Computed values

Calculations on interstitial Bi in a-SiCN:H with 39 at.% H (q = -1 e, Fermi level in mid-gap, arithmetic mean over the global-minimum sites of the cells) with r2SCAN (remark: not checked against measurements; the glass is a bond-switching model) yield a dissolution energy relative to bulk Bi of 1.95 eV and an E_sol (ref. free Bi atom) of -0.33 eV.
Calculations on an excess Mo atom in non-crystalline La₂O₃ (q = +3 e, Fermi level in mid-gap, arithmetic mean over the global-minimum sites of the cells) with r2SCAN (remark: not checked against measurements; a learned potential made the glass; the glass settled further in some cells) yield a dissolution energy relative to bulk Mo of 0.33 eV and an E_sol (ref. free Mo atom) of -5.29 eV.
With PBEsol on r²SCAN geometries, we obtain for an extra Zn atom in phosphosilicate glass with one P to eight Si (charge +2, Fermi level at mid-gap, mean over cells' lowest sites) (remark: not checked against measurements; the glass is a bond-switching model) a dissolution energy relative to bulk Zn of 2.24 eV and an E_sol (ref. free Zn atom) of 0.66 eV.
Calculations on an extra Ru atom in amorphous Zr2Al2O7 (charge 0, mean over cells' lowest sites) with DD-PBE0 on r²SCAN geometries (remark: not checked against measurements; a learned potential made the glass) yield an E_sol (ref. free Ru atom) of -2.32 eV.
Calculations on one H2O molecule in carbon-doped oxide (SiCOH) with one CH3 for every three Si (amorphous Si₃₀C₁₀O₅₅H₃₀ model) (most stable site in a single supercell, center 2.31 Å from the nearest unperturbed host atom, shortest guest–host distance d(H–O) = 1.99 Å) with r²SCAN+rVV10 (remark: not checked against measurements; the glass is a bond-switching model) yield a dissolution energy (referenced to the free gas, negative if favorable) of -0.47 eV and a zero-point vibrational energy (ZPVE) correction to the solution energy of 0.08 eV.
Calculations on Fᵢ in ScAl (No. 221) (F incorporated from HF with loss of H₂, at its preferred site coordinated to 2 Al and 4 Sc) with r2SCAN (remark: not checked against measurements) yield an E_sol (no ZPE) of -0.30 eV and a heat of solution with zero-point correction of -0.38 eV.
Calculations on an excess Al atom in non-crystalline Ta₇₅Si₂₅ (largest interstitial voids as initial sites, relaxed, arithmetic mean over sites) with RPBE on r²SCAN geometries (remark: not checked against measurements; a learned potential made the glass) yield a dissolution energy relative to bulk Al of 0.95 eV.
With RPBE on r²SCAN geometries, we obtain for an excess Si atom in non-crystalline W₃₆Si₁₄N₅₀ (largest interstitial voids as initial sites, relaxed, arithmetic mean over sites) (remark: not checked against measurements; a learned potential made the glass) a dissolution energy relative to bulk Si of 0.30 eV.
With PBE0-D3(BJ) on r²SCAN+rVV10 geometries, we obtain for one H2O molecule in hydrogen-free a-SiOC containing 9 at.% carbon (Si₄₂C₁₀O₆₄ cell) (most stable site in a single supercell, center 2.29 Å from the nearest unperturbed host atom, shortest guest–host distance d(O–Si) = 1.96 Å) (remark: not checked against measurements; the glass is a bond-switching model; for the intact gas, which may also react with the glass) a dissolution energy (referenced to the free gas, negative if favorable) of -0.75 eV.
Calculations on interstitial B in WSi2 (I4/mmm) (most stable site, B next to 4 Si and 4 W, B taken from α-rhombohedral B) with r²SCAN+rVV10 on rescaled r²SCAN geometries (remark: not checked against measurements) yield an E_sol (no ZPE) of 2.76 eV.
Calculations on one H2 molecule in amorphous TiO2 (at one cell's lowest site, centred 2.45 Å from the nearest atom of the undisturbed glass, closest contact H to O 2.14 Å) with PBE0-D3(BJ) on r²SCAN+rVV10 geometries (remark: not checked against measurements; a learned potential made the glass) yield a dissolution energy (referenced to the free gas, negative if favorable) of 0.05 eV.
With PBEsol on rescaled RPBE geometries, we obtain for He bound to a monovacancy in Ni (No. 225) (ferromagnetic, He next to 12 Ni, including the vacancy's formation, He taken from He gas) (remark: not checked against measurements) an E_sol (no ZPE) of 3.47 eV and a dissolution energy with RPBE zero-point correction of 3.55 eV.